Calculated properties

PET-OMAD-S (machine-learned potential) predicts that CaLa₄Au₅ (space group P4/mmm) has a shear modulus (Hill average) of 14.94 GPa, a Young's modulus (Hill average) of 41.63 GPa, an elastic constant C11 of 79.28 GPa, an elastic constant C12 of 56.41 GPa, an elastic constant C13 of 56.06 GPa and an elastic constant C33 of 88.37 GPa.